[r2SCAN meta-GGA] Cu substituting for Co at the coincidence interface of Si-terminated CoSi2(111) with N-terminated wurtzite AlN(000-1), solute on an Co site 1.1 Å from the interface, one per 1.10 nm², 9:13 cell match, 13.9° rotation, AlN strain 0.7% and 0.7% (remark: not checked against measurements; an idealized interface, with no sites tried inside the AlN): segregation energy from substitutional solution in the CoSi2 bulk (negative when the solute is bound) = -0.23 eV